Calculated properties

A neutral nitrogen monovacancy (next to 1 Cr and 5 Ti) in monoclinic Ti4CrCN4 (C2/m) (30-atom supercell, referenced to the pure elements) was studied in BEEF-vdW (remark: not the ground state; doubtful: it includes the strain energy of another functional's geometry), where its defect formation energy equals 2.03 eV.
Within r²SCAN, a neutral Na vacancy (site 2 of 3) in Na3HgF6 (R3) (30-atom cell, from the pure elements) (remark: doubtful) is found to have a defect formation energy of 6.38 eV.
Neutral antisite tellurium on the sulfur sublattice (site 3 of 3) in trigonal Pd4Te5S3 (P3m1) (36-atom supercell, referenced to the pure elements) was studied in r2SCAN+rVV10, where its defect formation energy equals -0.38 eV.
Within optB88-vdW, a neutral aluminum monovacancy (next to 2 As and 2 Sb) in triclinic In2Al2AsSb3 (P1) (32-atom supercell, referenced to the pure elements) (remark: doubtful: it includes the strain energy of another functional's geometry) is found to have a defect formation energy of 2.55 eV.
Within MACE-MPA-0 (machine-learned potential), a neutral selenium monovacancy (site 5 of 8) in monoclinic TaSnPt2Se8 (Pm) (24-atom supercell, referenced to the pure elements) (remark: doubtful: it includes the strain energy of another functional's geometry) is found to have a defect formation energy of 1.53 eV.
Within SCAN+rVV10, a neutral iron monovacancy (12-fold site) in cubic Fe7GaN2 (Fm-3m) (40-atom supercell, referenced to the pure elements) (remark: doubtful: it includes the strain energy of another functional's geometry) is found to have a defect formation energy of 1.35 eV.
A neutral gallium monovacancy in rhombohedral Zr2GaN (R3m) (28-atom supercell, referenced to the pure elements) was studied in PET-OMat-S (machine-learned potential), where its defect formation energy equals 2.33 eV.
A neutral zinc monovacancy (next to 1 Se and 3 Te) in trigonal CdZn2Se2Te (P3m1) (24-atom supercell, referenced to the pure elements) was studied in optB86b-vdW (remark: doubtful: it includes the strain energy of another functional's geometry), where its defect formation energy equals 2.21 eV.